We ran r²SCAN+rVV10 on La3AlTiSe7 in P6_3, No. 173 and found that its quadrupole coupling size (Al) is 0.754 MHz, its highest NQR line (Al) is 0.223 MHz, its field gradient Vzz (Ti) is -2.79 ×10²¹ V/m², its field gradient's asymmetry (Ti) is 0.26, its quadrupole coupling size (Ti) is 16.7 MHz and its highest NQR line (Ti) is 3.55 MHz. When Mo2Cr in P-3m1, No. 164 is calculated with r²SCAN, the quadrupole coupling size (Cr) is 0.793 MHz and the highest NQR line (Cr) is 0.396 MHz. When C6H18MgN4O12S2 in P-1, No. 2 is calculated with r²SCAN+rVV10, the quadrupole coupling size (S) is 1.76 MHz and the highest NQR line (S) is 0.891 MHz. When Eu2HoTaO6 in P2_1/c, No. 14 is calculated with r²SCAN, the quadrupole coupling size (Ta) is 359 MHz and the highest NQR line (Ta) is 71.8 MHz. When Nb3AlN in Cmcm is calculated with r²SCAN, the quadrupole coupling size (N) is 0.664 MHz and the highest NQR line (N) is 0.632 MHz. We ran r²SCAN on Sc2Rh5ZnSi2 in P4/mbm, No. 127 and found that its quadrupole coupling size (Zn) is 2.18 MHz, its highest NQR line (Zn) is 0.654 MHz, its field gradient Vzz (Si) is -1.66 ×10²¹ V/m² and its field gradient's asymmetry (Si) is 0.30. When Sr2Rh4InSn3 in P-4m2, No. 115 is calculated with r²SCAN, the quadrupole coupling size (In) is 17.2 MHz and the highest NQR line (In) is 2.87 MHz. When CsCrVI6 in P312, No. 149 is calculated with r²SCAN+U+rVV10, the quadrupole coupling size (Cr) is 0.942 MHz, the highest NQR line (Cr) is 0.471 MHz, the field gradient Vzz (V) is 0.30 ×10²¹ V/m², the field gradient's asymmetry (V) is 0.00, the quadrupole coupling size (V) is 0.379 MHz and the highest NQR line (V) is 0.081 MHz. We ran r²SCAN on Cu2PdGeS4 in I-42m, No. 121 and found that its quadrupole coupling size (Ge) is 3.21 MHz, its highest NQR line (Ge) is 0.535 MHz, its field gradient Vzz (S) is 10.4 ×10²¹ V/m², its field gradient's asymmetry (S) is 0.41, its quadrupole coupling size (S) is 17.5 MHz and its highest NQR line (S) is 8.97 MHz. We ran r²SCAN on CrMn2Fe5 in I4/mmm, No. 139 and found that its quadrupole coupling size (Mn) is 25.9 MHz and its highest NQR line (Mn) is 7.76 MHz. When SrLaMo2O8 in I-4, No. 82 is calculated with r²SCAN+U, the quadrupole coupling size (La) is 23.1 MHz and the highest NQR line (La) is 4.95 MHz. We ran r²SCAN on CsRbTiO3 in C2/c, No. 15 and found that its quadrupole coupling size (Rb) is 21.8 MHz, its highest NQR line (Rb) is 11.6 MHz, its field gradient Vzz (Ti) is 3.21 ×10²¹ V/m², its field gradient's asymmetry (Ti) is 0.21, its quadrupole coupling size (Ti) is 19.2 MHz and its highest NQR line (Ti) is 4.09 MHz. We ran r²SCAN on NiSbS in Pmn2_1, No. 31 and found that its quadrupole coupling size (Sb) is 380 MHz, its highest NQR line (Sb) is 113 MHz, its field gradient Vzz (S) is 5.90 ×10²¹ V/m², its field gradient's asymmetry (S) is 0.86, its quadrupole coupling size (S) is 9.90 MHz and its highest NQR line (S) is 5.53 MHz. We ran r²SCAN+U on MgMnTaO6 in P4_2nm, No. 102 and found that its quadrupole coupling size (Mn) is 11.2 MHz, its highest NQR line (Mn) is 3.07 MHz, its field gradient Vzz (Ta) is 14.9 ×10²¹ V/m², its field gradient's asymmetry (Ta) is 0.05, its quadrupole coupling size (Ta) is 1139 MHz and its highest NQR line (Ta) is 244 MHz. When Pd9In2Sb in P4/mmm, No. 123 is calculated with r²SCAN, the quadrupole coupling size (Sb) is 8.40 MHz and the highest NQR line (Sb) is 2.52 MHz. We ran r²SCAN on WRh2Zn in P4/mmm, No. 123 and found that its quadrupole coupling size (Zn) is 0.125 MHz and its highest NQR line (Zn) is 0.038 MHz.